crystal & space group & theory & calculated bandgap [eV] \\
\hline
K$_4$GeBr$_6$ & P4/mnc, #128 & r²SCAN+rVV10 & 3.36 \\